{"compound": "GeSb2S2Te2", "space_group": "R3m, #160", "system": "free-standing 2D crystal, 2 layers thick", "method": "HSEsol", "remark": "doubtful: the step to a band edge, which was taken from another method's bands, may not hold here", "electron affinity [eV]": 4.1}
{"compound": "Hg2CuTi-type Cr2CoAl", "method": "MACE-MPA-0 (machine-learned potential)", "volume [Å³/atom]": 12}